DFT (r2SCAN) gives Sc2Ni3Ge (space group P63/mmc) a volume per atom of 14.0 A^3/atom.
DFT (r2SCAN) gives BaPd9Ge2 (space group I41/amd) a plasma energy of 2.79 eV, a r.m.s. Fermi speed of 3.80 ×10⁵ m/s, an interconnect figure of merit ρλ of 25.5 ×10⁻¹⁶ Ω m², a lowest plasma frequency ω_p of 2.76 eV, a Drude plasma energy (maximum over directions) of 2.83 eV and an electrical resistivity times electron mean free path (ρ·λ) for transport along the best axis of 24.7 ×10⁻¹⁶ Ω m².
hybrid DFT (HSE06) gives LiLaOSe (space group P4/nmm) a calculated minimum direct band gap of 3.70 eV, a calculated electronic band gap E_g with SOC included of 3.55 eV and a calculated smallest same-k valence-to-conduction gap with SOC of 3.55 eV.
DFT (r2SCAN) gives Sm2Pd2Pb (space group P4/mbm) an average Sm Bader charge of 1.52 e, an average Pd Bader charge of -1.18 e and an average Pb Bader charge of -0.69 e.
DFT (r2SCAN) gives LaNiZn2 (space group Cmcm) an imaginary part of the dielectric constant due to interband transitions at 3 eV of 13 and an imaginary part of the dielectric constant due to interband transitions at 5 eV of 5.8.
DFT (r2SCAN) predicts that MgTi2MnIr2Al2 (space group P-4m2) has a Fermi-level density of states of 0.24 per eV per atom.
DFT (r2SCAN) gives NiSi (space group C2/m) an imaginary part of the dielectric constant due to interband transitions at 0.5 eV of 12, an imaginary part of the dielectric constant due to interband transitions at 0.75 eV of 12, an imaginary part of the dielectric constant due to interband transitions at 1 eV of 13, an imaginary part of the dielectric constant due to interband transitions at 1.25 eV of 14, an imaginary part of the dielectric constant due to interband transitions at 1.5 eV of 15 and an imaginary part of the dielectric constant due to interband transitions at 2 eV of 17.
DFT (r2SCAN) predicts that TiPd2Au2 (space group P21/m) has an orbital-resolved DOS at E_F for Ti 3d (eV⁻¹ per Ti atom) of 1.38, an orbital-resolved DOS at E_F for Pd 4d (eV⁻¹ per Pd atom) of 0.26 and an orbital-resolved DOS at E_F for Au 5d (eV⁻¹ per Au atom) of 0.11.
DFT (r2SCAN) predicts that Ba2Au7Zn (space group P-4m2) has an absorption cross section per unit volume of a small sphere in water from 400 to 700 nm of 26 μm²/μm³ and an absorption cross section per unit volume of a small sphere in water from 700 to 1350 nm of 6.3 μm²/μm³.
DFT (r2SCAN) predicts that MgHf2Pd9 (space group P4/mmm) has an interband ε_2 averaged over 800–2500 nm of 13.
DFT (r2SCAN) predicts that Ag3PtRh3O8 (space group C2/m) has an E_above_hull of 49 meV per atom, a cohesive energy (E_coh) of 4.21 eV per atom, a mass density of 7.78 g/cm3 and a SOC-corrected formation energy of -0.662 eV per atom.
DFT (r2SCAN) gives LaNiRuAs2 (space group P4/nmm) (remark: metallic, and in good metals electrons carry most of the heat) a Pugh's ratio B/G of 2.04, a longitudinal acoustic velocity of 5.18 km/s, a transverse wave speed c_T of 2.82 km/s, a mean sound speed of 3.15 km/s, a Debye temperature of 360 K and a κ_min of 0.89 W/m-K.